r2SCAN ΔSCF on r2SCAN+rVV10 geometries run on Mo(110)-(2×1) with 0.5 ML of O in threefold hollow sites, surface Mo atom (bonded to 10 Mo, and to O and N of the adsorbate; 1.1 Å below the adsorbate-free surface's top heavy atom; Mo-Mo 2.63 to 3.20 Å, Mo-adsorbate O 2.02 Å, Mo-adsorbate N 2.14 Å) beside intact adsorbed NO, coverage 0.89 per nm² (remark: a bond of the surface opens) finished: Mo 3d5/2 binding energy (referenced to the Fermi level, calibrated to one measured line) = 228.12 eV, E_B(Mo 3d5/2) − E_B(substrate Mo 3d5/2) = 0.22 eV, initial-state component of the Mo 3d5/2 binding energy shift with respect to the substrate line = 0.28 eV, final-state contribution to the Mo 3d5/2 core-level shift relative to the substrate peak = -0.06 eV